RPBE//r2SCAN+rVV10 gives the etch step (*Si)(*SiH)2Si(OH) + H2O(g) + NH3(g) → (*Si)(*SiH)Si(OH)2 + *SiH2 + NH3(g) (H2O breaking the Si-Si chain bond, with NH3 as the proton's relay) on slab of Si(110) whose top-layer atoms are each capped with one H (lateral cell size: 1.25 nm²) (remark: not checked against measurements) a ΔE$_{ads}$ of the co-adsorbed reactant pair (negative if favorable) of -0.43 eV, a net energy change from isolated reactants to isolated products of 0.98 eV, an energy of the separated products relative to the separated reactants for the best site found of 0.83 eV, an energy of the adsorbed products relative to the separated reactants of 0.70 eV and a desorption energy of the gas-phase product of 0.28 eV.
PBE0-D3(BJ) predicts that the gas-phase reaction AlMeCl2 + H2O → AlCl2(OH) + CH4 (remark: not checked against measurements; the reactants first form a complex; the barrier from the reactants' complex may be much higher) has a single-step enthalpy barrier at 298 K from separated reactants of -19.2 kJ mol⁻¹ and an activation entropy ΔS‡ at 298 K and 1 bar, elementary step, referenced to the isolated reactants of -149 J/(mol K).
HSE06 on r2SCAN+rVV10 geometries predicts that tetragonal (P42/nmc) Hf0.5Zr0.5O2 with La on 6.25% of the cation sites and F on 3.12% of the anion sites (stress-free, one quasi-random Hf15Zr15La2O62F2 cell) (remark: not checked against measurements) has a calculated energy gap (counting any defect levels) of 5.91 eV.
r2SCAN+rVV10 predicts that W(110) with adsorbed HF and no other surface species or termination layer (molecular adsorption, coverage 0.88 nm⁻²) (remark: at best metastable, as a reacted form is lower in r2SCAN+rVV10) has a Q$_{Bader}$(adsorbate), net of -0.09 e and an adsorption-induced work function change of -0.08 eV.
DFT-r2SCAN predicts that an O atom (bonded to 2 In and 2 Zn; 3.24 Å from the defect) at an O vacancy (charge +2; the missing O was bonded to 1 In and 3 Zn; nearest metals Zn at 2.0 Å, In at 2.2 Å, Zn at 2.4 Å, Zn at 2.7 Å and Zn at 3.3 Å) in amorphous form of InGaZnO$_4$ (remark: not checked against measurements; a learned potential made the glass; includes a lasting rearrangement of the glass; without the cell's charged background, about 0.2 eV higher per unit of positive charge; with the core hole its sign may differ) has an O 1s XPS binding energy shift (initial-state approximation) referenced to the mean of all O sites in the defect-free film of 0.42 eV and an initial-state ΔBE(O 1s) vs. the same atom without the defect of 0.28 eV.
DD-r2SCAN predicts that a cobalt interstitial defect (Co$_{\mathrm{i}}$) in monoclinic hafnium oxide (space group P2$_1$/c) (total magnetization (μB): 0 for q = -1, 1 for q = -2) (remark: one charge is never the lowest (negative U); one vibration describes it poorly; from an extrapolated curve; such values missed their lab check) has a S$_{HR}$ in charge state -2, from the geometry of charge state -1 of 43.
DFT-HSE06 gives Cd on Ga's site in β-Ga2O3 (space group C2/m) (on the 4i site with 6 O neighbours at a mean 2.00 Å, with the pure elements as reservoirs) (remark: not checked against measurements) a formation energy (E$_F$ = E$_g$/2) of 3.85 eV, a ground-state defect charge for E$_F$ − E$_V$ = E$_g$/2 of -1 e, an energy of formation for net charge 0 with the electron chemical potential at the VBM of 5.00 eV and an energy of formation for net charge -1 with the electron chemical potential at the VBM of 5.96 eV.
transition-state theory on r2SCAN+rVV10 predicts that the reaction O-H* + Ru(EtCp)(dmpd) → O-Ru(EtCp)* + Hdmpd (Ru(EtCp)(dmpd) = (2,4-dimethylpentadienyl)(ethylcyclopentadienyl)ruthenium) at a full inhibitor layer of butylphosphonic acid (bound by BuPO3H2 + OH* → PC4H10O3* + H2O; 3.4 per nm²) on OH-terminated amorphous SiO$_2$ (4.1 OH nm⁻²) (supercell area 1.45 nm², p$_{gas}$ = 10 Pa) (remark: not checked against measurements; from a constrained structure, not a true saddle; one patch of a glass that a learned potential made; the slab has a lower form; with estimated vibrations) has a log10 of the first-order pre-exponential factor for reaction of the adsorbed species in s⁻¹ at 250 °C of 13.4 and a log10 of the rate constant from the adsorbed state in s⁻¹ at 250 °C of -20.8.
HSE06 on r2SCAN+rVV10 geometries predicts that a nonpolar o-phase (Pbcn) Hf$_{0.5}$Zr$_{0.5}$O$_2$ (001) film with 4 layers of metal ions and vacuum on both sides (Miller indices referred to a 5.0 × 5.7 × 5.2 Å cell, alternating Hf and Zr planes, clean surface) (remark: not checked against measurements) has an E$_{surf}$ (mean of both faces) of 1.57 J m⁻², an energy measured from that of the bulk P21/c monoclinic structure of 774.4 meV per cation, an E(parent bulk) − E(monoclinic P21/c bulk) of 84.5 meV per cation and a magnitude of the vacuum-level offset between the two faces of 0.00 eV.
ωB97M-V/SMD//B3LYP-D4 gives the fourth transition state in the aqueous cleavage of the Si-O bond of Si(NHSiH3)(OSiH3)(OH)-OSiH3 (a cluster model of silicon oxynitride) by water (3 further explicit waters, in pure water, associative path; at this point: Si-O breaks) a Si-O WBO (bond to leaving group) of 0.20, an IAO-derived charge of the silicon center of 1.85 e and a q$_{IAO}$(leaving O) of -0.87 e.
r2SCAN+rVV10 gives Be/O co-substituted B1-Al$_{0.67}$Sc$_{0.33}$N (Be on 8.33% of cation sites, O on 8.33% of anion sites) (fully relaxed, single Al$_{28}$Sc$_{16}$Be$_4$N$_{44}$O$_4$ SQS) (remark: this method missed its lab check) an energy referenced to the wurtzite polymorph of 108.9 meV per formula unit.
DFT-r2SCAN gives the 13 non-hydroxyl O atoms (those within 4 Å of the defect) at interstitial H (charge +1; as a hydroxyl; nearest metals Ga at 2.3 Å, Ga at 2.3 Å, Zn at 2.4 Å, Zn at 2.5 Å and In at 2.6 Å) in a-InGaZnO (In:Ga:Zn = 2:2:1) (remark: not checked against measurements; a learned potential made the glass; includes a lasting rearrangement of the glass; without the cell's charged background, about 0.2 eV higher per unit of positive charge) a mean initial-state ΔE$_B$(O 1s) relative to the same atoms with no defect of 0.07 eV.
r2SCAN+rVV10 predicts that wurtzite-structure AlN with 18.8% cation-site occupancy by hafnium and 6.25% charge-compensating metal-site vacancies (fully relaxed, single Al$_{36}$Hf$_9$N$_{48}$ SQS) has a ρ of 5.072 g/cm^3, an effective frequency of polar phonons polarized perpendicular to c of 621 cm^-1 and an effective polar phonon frequency (∥ c) of 420 cm^-1.
rev-vdW-DF2 with HSE06 band edges gives indium on the aluminum site (In$_{\mathrm{Al}}$) in monoclinic ordered Sc$_{0.125}$Al$_{0.875}$N (space group Cm) (chemically ordered alloy, 2a site, 4 N neighbors, mean bond length 1.91 Å, elemental reservoirs) (remark: not checked against measurements) a formation energy (E$_F$ = E$_g$/2) of 3.48 eV and a ground-state defect charge for E$_F$ − E$_V$ = E$_g$/2 of 0.00 e.
PBEsol (partly with r2SCAN force constants) + T-matrix and Boltzmann transport predicts that C on B's site in BN (space group F-43m) (charge +1, no free-carrier scattering, 1e20 defects/cm³) (remark: the same calculation in r2SCAN missed its lab check on dopants that give free carriers; the defect's scattering is probably a little low) has a relative lowering of the 300 K lattice thermal conductivity of 6.0 % and an increase in thermal resistivity at room temperature of 0.073 m K/kW.
r2SCAN on r2SCAN+rVV10 geometries predicts that a proton bonded to O at the 180° domain wall on (100) in polar orthorhombic (Pca2₁) Hf$_{0.5}$Zr$_{0.5}$O$_2$ (DW with tetragonal motif retained and polar layers lined up, [001] layered cation order, net defect charge +1 e, frac. coords (0.25, 0.75, 0.25) in the nonpolar parent, O site (CN 3), 51 Å² of DW per defect) (remark: not checked against measurements; the fixed cell favours places midway through a step; uncorrected for its images' field, which can attract the wall) has a defect binding energy at the domain wall, where positive values favor binding of 0.071 eV.